{"compound": "tetragonal CrPd₉Sb₂", "space_group": "P4/mmm, No. 123", "method": "r2SCAN", "elastic constant C11 [GPa]": 222, "elastic constant C12 [GPa]": 133, "elastic constant C13 [GPa]": 134, "elastic constant C33 [GPa]": 213, "elastic constant C44 [GPa]": 65.5, "elastic constant C66 [GPa]": 67.8}
{"compound": "monoclinic La₈RhIrPt₂", "space_group": "P2/m, No. 10", "method": "r2SCAN", "elastic constant C11 [GPa]": 22.9, "elastic constant C12 [GPa]": 35.3, "elastic constant C13 [GPa]": 21.4, "elastic constant C22 [GPa]": 70.0, "elastic constant C23 [GPa]": 37.2, "elastic constant C33 [GPa]": 75.0}
{"compound": "orthorhombic YIn", "space_group": "Cmcm, No. 63", "method": "r2SCAN", "elastic constant C11 [GPa]": 83.7, "elastic constant C12 [GPa]": 35.2, "elastic constant C13 [GPa]": 53.5, "elastic constant C22 [GPa]": 131, "elastic constant C23 [GPa]": 34.4, "elastic constant C33 [GPa]": 94.2}
{"compound": "trigonal TlNO₂ (thallium nitrite)", "space_group": "P3₁21, No. 152", "method": "r2SCAN", "elastic constant C11 [GPa]": 40.3, "elastic constant C12 [GPa]": 19.6, "elastic constant C13 [GPa]": 18.9, "elastic constant C33 [GPa]": 42.9, "elastic constant C44 [GPa]": 9.0, "elastic constant C14 [GPa]": 0.0}
{"compound": "monoclinic FeCO₃ (iron carbonate)", "space_group": "C2/c, No. 15", "method": "r2SCAN+U", "elastic constant C11 [GPa]": 232, "elastic constant C12 [GPa]": 132, "elastic constant C13 [GPa]": 80.8, "elastic constant C22 [GPa]": 194, "elastic constant C23 [GPa]": 82.6, "elastic constant C33 [GPa]": 144}
{"compound": "MnAu2", "space_group": "I4/mmm", "method": "r2SCAN", "elastic constant C11 [GPa]": 139, "elastic constant C12 [GPa]": 127, "elastic constant C13 [GPa]": 116, "elastic constant C33 [GPa]": 187, "elastic constant C44 [GPa]": 57.9, "elastic constant C66 [GPa]": 82.8}
{"compound": "orthorhombic ZrGe₂ (zirconium digermanide)", "space_group": "Cmcm, No. 63", "method": "r2SCAN", "elastic constant C11 [GPa]": 210, "elastic constant C12 [GPa]": 67.9, "elastic constant C13 [GPa]": 83.8, "elastic constant C22 [GPa]": 178, "elastic constant C23 [GPa]": 65.3, "elastic constant C33 [GPa]": 241}
{"compound": "orthorhombic Ba₂Au₃As", "space_group": "Fmmm, No. 69", "method": "r2SCAN", "elastic constant C44 [GPa]": 16.9, "elastic constant C55 [GPa]": 20.7, "elastic constant C66 [GPa]": 19.8}
{"compound": "monoclinic MnNbSe₄", "space_group": "P2/m, No. 10", "method": "r2SCAN+rVV10", "elastic constant C44 [GPa]": 13.5, "elastic constant C55 [GPa]": 10.2, "elastic constant C66 [GPa]": 33.1, "elastic constant C15 [GPa]": -2.1, "elastic constant C25 [GPa]": 4.0, "elastic constant C35 [GPa]": 0.2}
{"compound": "orthorhombic K₂Zn₂Be₂Si₃O₁₁", "space_group": "Imma, No. 74", "method": "r2SCAN", "elastic constant C11 [GPa]": 186, "elastic constant C12 [GPa]": 83.2, "elastic constant C13 [GPa]": 71.6, "elastic constant C22 [GPa]": 213, "elastic constant C23 [GPa]": 81.6, "elastic constant C33 [GPa]": 131}
{"compound": "rhombohedral Cu₃NbSeS₃", "space_group": "R3m, No. 160", "method": "r2SCAN", "elastic constant C11 [GPa]": 74.2, "elastic constant C12 [GPa]": 21.0, "elastic constant C13 [GPa]": 29.5, "elastic constant C33 [GPa]": 72.4, "elastic constant C44 [GPa]": 34.6, "elastic constant C14 [GPa]": 8.8}
{"compound": "monoclinic Mg₂Ni₃O₈", "space_group": "C2/m, No. 12", "method": "r2SCAN+U", "elastic constant C44 [GPa]": 107, "elastic constant C55 [GPa]": 55.8, "elastic constant C66 [GPa]": 39.4, "elastic constant C15 [GPa]": 18.5, "elastic constant C25 [GPa]": -12.0, "elastic constant C35 [GPa]": -59.2}